DFT results

Li2Co(SO4)F2 [#2], element: Li; r2SCAN; average binding energy of the Li atoms: 5.24 eV atom⁻¹; average voltage for complete lithium deintercalation: 5.24 V; volume change upon lithium uptake relative to the lithium-free structure: -12.2 %; E_hull of the fully Li-depleted phase (that phase excluded from the hull): 200 meV/atom; energy above hull after full Li removal: 200 meV/atom
LiCoPO4 [P21], element: Li; r2SCAN+U; average binding energy of the Li atoms: 4.64 eV atom⁻¹; average voltage for complete lithium deintercalation: 4.64 V; volume change upon lithium uptake relative to the lithium-free structure: 39.4 %; E_hull of the fully Li-depleted phase (that phase excluded from the hull): 83 meV/atom; energy above hull after full Li removal: 83 meV/atom
Li2Fe2(PO4)(P2O7) [#8], element: Li; r2SCAN+U; mean binding energy of the Li: 4.22 eV per atom; mean voltage for removing all the Li: 4.22 V; swelling with the Li, against the emptied crystal: 2.9 %; mean voltage of taking out all its Li: 4.22 V
LiGaCr4O8 [#216], element: Li; r2SCAN+U; mean binding energy of the Li: 4.79 eV per atom; mean voltage for removing all the Li: 4.79 V; swelling with the Li, against the emptied crystal: 1.3 %; energy above rivals with all the Li removed: 72 meV per atom; mean voltage of taking out all its Li: 4.79 V